Calculated properties

With HISS, we obtain for interstitial-type O defect near the boundary of a SiO2 layer on Si3N4 (distance to interface 1 = 3.0 Å, in a-SiO2, CN(Si) = 2 at q = 0, CN(Si) = 2 at q = -2) (remark: one site in one model; shallow levels aren't counted; the defect moves or rebonds away from this site; its depth differs with its charge) a stable charge state at the VBM of amorphous Si3N4 of 0.00 e and a q(E_F = E_CBM), a-Si3N4 of -2 e.